Computed values

Compound	Symmetry	Theory	Remark	HSE06 mean altermagnetic band splitting [eV]
perovskite CaMnO3	Pnma	a study of an altermagnet's splitting in HSE06 (with r2SCAN's k-mesh correction)	from a coarse k-mesh	0.027
monoclinic Mo1 O5 Si1 V1	C2/c	HSE	-	0.071
hexagonal F3 Fe1	P6_322	a study of an altermagnet's splitting in HSE06 (with r2SCAN+U's k-mesh correction)	from a coarse k-mesh	0.059
monoclinic Fe3 S3 Se1 V1	Cc	HSE	-	0.066
tetragonal In1 O4 Os1	P-42_1m	HSE	-	0.056
tetragonal Ga1 O4 V2	I4_1/amd	HSE	-	0.153
monoclinic Cu2 Ho1 O4	C2/c	a study of an altermagnet's splitting in HSE06 (with r2SCAN's k-mesh correction)	from a coarse k-mesh	0.037
tetragonal I6 Na1 V1 W1	P4_2/m	HSE	-	0.046
orthorhombic Bi1 Fe2 O6 Sb1	Cmc2_1	HSE	-	0.060
copper metaborate CuB2O4	-	a test of r2SCAN+U+rVV10's magnetic order (no splitting calculated)	not an altermagnet, but too close in energy to one to be ranked	0.000
monoclinic As2 Cu1 F12 O8 S4	P2_1/c	a test of r2SCAN+rVV10's magnetic order (no splitting calculated)	not an altermagnet, but too close in energy to one to be ranked	0.000
rhombohedral Mn1 O3 Zr1	R3c	HSE	-	0.012
orthorhombic Fe2 Se3	Cmc2_1	a study of an altermagnet's splitting in HSE06 (with r2SCAN's k-mesh correction)	from a coarse k-mesh	0.045
rhombohedral Cu1 Gd1 O3	R-3c	HSE	-	0.028
monoclinic Mo8 O21	Pc	a test of r2SCAN+U's magnetic order (no splitting calculated)	not an altermagnet	0.000
orthorhombic Cr1 La1 S3	Pnma	a test of r2SCAN's magnetic order (no splitting calculated)	-	0.000
orthorhombic Cu2 F2 O1	Fddd	a test of r2SCAN+rVV10's magnetic order (no splitting calculated)	not an altermagnet	0.000
monoclinic Ag1 Ce1 Cl6	P2_1/c	HSE	-	0.014
FeAlVO5	C2/c	a test of r2SCAN+U's magnetic order (no splitting calculated)	not an altermagnet	0.000
tetragonal Fe2 Nd2 O3 Se2	I4/mmm	a test of r2SCAN's magnetic order (no splitting calculated)	-	0.000
tetragonal As1 Ba1 Bi1 Mn2	I4mm	a study of an altermagnet's splitting in HSE06 (with r2SCAN's k-mesh correction)	from a coarse k-mesh	0.106
BiMo2O7(O3)	P21/m	a test of r2SCAN+rVV10's magnetic order (no splitting calculated)	not an altermagnet	0.000
FeTiO3F	Cc	HSE	-	0.139
orthorhombic Fe3 Li2 O5	Pnna	a study of an altermagnet's splitting in HSE06 (with r2SCAN+U's k-mesh correction)	from a coarse k-mesh	0.498